DFT (PBE) gives TaNb5Mo6Al4 (C2) (+2.4% biaxial strain in the (001) plane) (remark: doubtful) a density of states within about 0.4 eV of the Fermi energy of 0.879 states/eV per atom.

SCAN predicts that platinum digermanide (PtGe₂) (Pnnm) has a density of states within about 0.4 eV of the Fermi energy of 0.337 states/eV per atom.

DFT (PBEsol) gives Fe3CoNi8 (Pmmm) (-3.6% biaxial strain in the (001) plane) a density of states within about 0.4 eV of the Fermi energy of 0.852 states/eV per atom, a spin polarisation in the vicinity of the Fermi level of -54.00 %, a largest local spin magnetic moment μ_spin of 2.795 μ_B, an E_strain of 29.66 meV/atom and an average of the two in-plane principal stresses (tension taken as positive) of -13.28 GPa.

When unstrained CrSb2 (marcasite/loellingite type, Pnnm) is measured, the ordered moment is 1.94 μB (for Cr, 4 K, neutron diffraction). DFT (PBE) predicts that chromium diantimonide (CrSb₂) (Pnn2) (-2.4% [010] uniaxial strain) has a density of states within about 0.4 eV of the Fermi energy of 0.298 states/eV per atom and a largest local spin magnetic moment μ_spin of 3.080 μ_B.

DFT (PBEsol) gives Hf2WMo3N6 (P3m1) (at 3 GPa) a density of states within about 0.4 eV of the Fermi energy of 0.383 states/eV per atom.

DFT (PBEsol) predicts that Co₆TiSiGe₅ (P6mm) (+0.75% [0001] uniaxial strain) has a density of states within about 0.4 eV of the Fermi energy of 0.785 states/eV per atom, a spin polarisation in the vicinity of the Fermi level of -0.50 %, a largest local spin magnetic moment μ_spin of 0.203 μ_B, an E_strain of 0.681 meV/atom and a uniaxial stress (tension positive) of 2.617 GPa.

DFT (PBEsol) gives Sr3TiMoO7 (I4mm) (+2% biaxial strain in the (100) plane) a density of states within about 0.4 eV of the Fermi energy of 0.230 states/eV per atom.

rSCAN predicts that TiMn2 (P63/mmc) has a density of states within about 0.4 eV of the Fermi energy of 1.220 states/eV per atom.

RPBE gives AuCuSn₂ (R3) ((0001) plane strained biaxially by +1%) a density of states within about 0.4 eV of the Fermi energy of 0.398 states/eV per atom, an E_strain of 1.715 meV/atom and an average of the two in-plane principal stresses (tension taken as positive) of 1.049 GPa.

DFT (PBEsol) predicts that In6PAs3Sb2 (P3m1) has a density of states within about 0.4 eV of the Fermi energy of 0.477 states/eV per atom.

PBE+SOC gives WSiC₂ (Pm) a density of states within about 0.4 eV of the Fermi energy of 0.340 states/eV per atom.

DFT (PBE) predicts that Mn₂FeNi₉ (Cmmm) has a density of states within about 0.4 eV of the Fermi energy of 0.779 states/eV per atom, a spin polarisation in the vicinity of the Fermi level of -15.86 % and a largest local spin magnetic moment μ_spin of 3.416 μ_B.